First-principles data

BaSc2Si3O10 (P2_1/m); r2SCAN; shear modulus 58.1 GPa; Young's modulus 150 GPa; Poisson ratio 0.29; density 3.93 g/cm³; hydrostatic bulk modulus 115 GPa; universal anisotropy index 0.64
Cs2RbPaS4 (P2/m); r²SCAN+rVV10; field gradient Vzz (Rb) -6.63 ×10²¹ V/m²; field gradient's asymmetry (Rb) 0.70; quadrupole coupling size (Rb) 21.4 MHz; highest NQR line (Rb) 11.5 MHz; field gradient Vzz (Pa) 31.8 ×10²¹ V/m²; field gradient's asymmetry (Pa) 0.93
K2Mg2TeO6 (C2/m); HSE06; calculated least direct gap 5.27 eV; calculated band gap with spin-orbit coupling 4.96 eV; calculated least direct gap with spin-orbit coupling 5.27 eV
Ca2PdPt3 (R-3m); r2SCAN; permittivity at 633 nm (ε1) -8.2; permittivity at 633 nm (ε2) 16
Ti2Ta3B6 (Cmmm); r2SCAN (remark: metallic, and in good metals electrons carry most of the heat); bulk over shear modulus 1.19; longitudinal sound speed 7.55 km/s; transverse sound speed 4.76 km/s; mean sound speed 5.24 km/s; Debye temperature 716 K; minimum lattice thermal conductivity 2.0 W/(m K)
Pb4MgTiNb2O12 (Pmm2); r2SCAN; mean Bader charge (Pb) 1.42 e; mean Bader charge (Mg) 1.77 e; mean Bader charge (Ti) 2.32 e; mean Bader charge (Nb) 2.82 e; mean Bader charge (O) -1.28 e
Ni3FeSe4 (P-43m); r2SCAN; states at the Fermi level per eV per atom of its element (Ni 3d) 0.81; states at the Fermi level per eV per atom of its element (Fe 3d) 0.20; states at the Fermi level per eV per atom of its element (Se 4p) 0.34
Ag6RhCl12 (R-3); r²SCAN+rVV10; magnetic moment 0.00 μB per atom
CuScCl4 (C2/c); HSE06; calculated least direct gap 3.36 eV; calculated band gap with spin-orbit coupling 3.20 eV
TaWC (P3m1); r2SCAN; resistivity times mean free path along worst axis 11.6 ×10⁻¹⁶ Ω m²
Cu4ZrS4 (I-42m); r²SCAN shifted to the HSE06 gap; onset of direct absorption at 1 per μm 2.93 eV; calculated onset above band gap 0.11 eV; onset of direct absorption at 10 per μm 3.27 eV; direct absorption at 589 nm 0.00 per μm; efficiency of an ideal solar cell 0.5 μm thick by direct absorption 5.1 %
BaNd2Sc2O7 (P4_2/mnm); r2SCAN (remark: 4f levels left out); energy above hull 0.0 meV/atom; density 6.08 g/cm³
C13H16O (Cc); r²SCAN+rVV10; distance to the next valence band 0.00 eV
Ba2AuGeSi2 (Fmmm); r2SCAN; shear modulus 41.9 GPa; Young's modulus 102 GPa; Poisson ratio 0.21; density 6.21 g/cm³; hydrostatic bulk modulus 57.9 GPa; universal anisotropy index 0.26
TaNbRuPt (Pmmm); r2SCAN (remark: metallic, and in good metals electrons carry most of the heat); bulk over shear modulus 2.67; longitudinal sound speed 5.10 km/s; transverse sound speed 2.55 km/s; mean sound speed 2.86 km/s; Debye temperature 338 K; minimum lattice thermal conductivity 0.90 W/(m K)
CaMg12Zn5 (Immm); r2SCAN; permittivity at 633 nm (ε1) -26; permittivity at 633 nm (ε2) 17
C10H12CdN10O12 (P-1); r²SCAN+rVV10; calculated least direct gap slope with log volume 1.24 eV; hydrostatic bulk modulus 18.4 GPa
Ti2Au6In (C2/m); r2SCAN; states at the Fermi level 0.37 per eV per atom
CaNi2Ga5 (Immm); r2SCAN; nearest neighbours (Ni–Ga) 2.27 Å; nearest neighbours (Ca–Ni) 3.22 Å
CaPtCuGe2 (I-4m2); r2SCAN; wavelength (dip in reflectance) 510 nm; reflectance (dip in reflectance) 31 %
Sc4IrCu3 (R-3m); r2SCAN; mean interband ε2 from 800 to 2500 nm 26
Rb3Pt2O4 (Cmcm); HSE06; calculated band gap 1.13 eV
NiPtCrO6 (P-31c); r²SCAN+U (remark: metallic, and in good metals electrons carry most of the heat); bulk over shear modulus 2.29; longitudinal sound speed 6.03 km/s; transverse sound speed 3.17 km/s; mean sound speed 3.54 km/s; Debye temperature 488 K; minimum lattice thermal conductivity 1.5 W/(m K)
C18H10Cl2N2O2 (P-1); r²SCAN+rVV10; field gradient Vzz (O) -13.6 ×10²¹ V/m²; field gradient's asymmetry (O) 0.45; quadrupole coupling size (O) 8.41 MHz; highest NQR line (O) 2.43 MHz; field gradient Vzz (N) -5.94 ×10²¹ V/m²; field gradient's asymmetry (N) 0.47
TiTaMo2 (Fm-3m); r2SCAN; interband ε2 (3 eV) 19; interband ε2 (5 eV) 18
KV2AsO8 (C2/m); r2SCAN; electron effective mass 2.80 electron masses
Sr5Sn2P6 (Pbam); r²SCAN+rVV10; electron density of states mass 0.19 m_e; effective density of conduction states at 300 K 2e+18 per cm³; distance to the next conduction band 0.44 eV; hole mass 0.63 m_e; hole density of states mass 2.5 m_e; effective density of valence states at 300 K 1e+20 per cm³
Cu3AuF8 (P-1); r²SCAN+U; mean Bader charge (Cu) 1.43 e; mean Bader charge (Au) 1.24 e; mean Bader charge (F) -0.69 e
YZn2Ga (P6_3/mmc); r2SCAN; field gradient Vzz (Y) 1.41 ×10²¹ V/m²; field gradient's asymmetry (Y) 0.00; field gradient Vzz (Zn) 0.69 ×10²¹ V/m²; field gradient's asymmetry (Zn) 0.00; quadrupole coupling size (Zn) 2.04 MHz; highest NQR line (Zn) 0.611 MHz
Sr6ZnRu2O12 (C2/m); r2SCAN; field gradient Vzz (Zn) -5.40 ×10²¹ V/m²; field gradient's asymmetry (Zn) 0.05; quadrupole coupling size (Zn) 15.9 MHz; highest NQR line (Zn) 4.78 MHz; field gradient Vzz (Ru) 0.89 ×10²¹ V/m²; field gradient's asymmetry (Ru) 0.76
MgCu2Au2 (C2/m); r2SCAN; unscreened plasma energy of free electrons 8.00 eV; least unscreened plasma energy over polarisations 7.76 eV; plasmonic quality −ε1/ε2 at 633 nm 2.5; sunlight absorbed by an opaque piece 22 %; daylight through a 10 nm film 46 %; width of hyperbolic range 0.00 eV
La8CoSn2 (C2/m); r2SCAN; volume 31.0 Å³ per atom